First-principles data

Pb<sub>2</sub>GeBr<sub>6</sub> in P-31m, No. 162, nanosheet, number of layers: 2; HSE03; calculated electronic band gap: 3.05 eV
MgHf<sub>4</sub>In<sub>5</sub> in P4/mmm, No. 123; PBEsol; calculated electronic band gap: 0.00 eV
AgCuAl2Te4 in I-42m; HSEsol; calculated electronic band gap: 1.48 eV
CaNi<sub>2</sub>In<sub>2</sub> in C2/m, No. 12, (001) surface, film 9.7 angstroms in thickness; HSE06; calculated electronic band gap: 0.00 eV
Cs3Au2Br in P4/mmm, (110) surface, 5.9 Å film; HSE06; calculated electronic band gap: 2.65 eV
CsAgS<sub>3</sub> in C2/c, No. 15, (001) surface, film 10.3 angstroms in thickness; HSE06; calculated electronic band gap: 2.53 eV
CuAgB<sub>2</sub>S<sub>4</sub> in I-4, No. 82; HLE17; calculated electronic band gap: 3.05 eV
SrMgIn3 in I-4m2, (100) surface, 9.3 Å film; HSE06; calculated electronic band gap: 0.00 eV
MgNi<sub>2</sub>H<sub>3</sub> in Cmce, No. 64, (110) surface, film 6.0 angstroms in thickness; HSE06; calculated electronic band gap: 0.00 eV
Ga2AlAsTe3 in Cm, (010) surface, 6.1 Å film; HSE03; calculated electronic band gap: 0.47 eV
K2AgVSe4 in Fddd, (100) surface, 4.4 Å film; HSE06; calculated electronic band gap: 1.31 eV
IrCu<sub>3</sub>Al<sub>6</sub>, (11-20)-oriented film, ≈8 Å thick, Al → Ti substitution at the outermost Al sites; r2SCAN; calculated electronic band gap: 0.00 eV
Sr<sub>2</sub>RuH<sub>6</sub> in Fm-3m, No. 225, (110) surface, film 5.3 angstroms in thickness; HISS; calculated electronic band gap: 3.62 eV
CuSn<sub>2</sub> in Fm-3m, No. 225, (311) surface, film 9.6 angstroms in thickness; BEEF-vdW; calculated electronic band gap: 0.00 eV
ordered BaSe<sub>0.25</sub>Te<sub>0.75</sub> in Cmmm, No. 65; HLE17; calculated electronic band gap: 2.52 eV
Pb5SSe2Te2 in C2/m; optPBE-vdW; calculated electronic band gap: 0.57 eV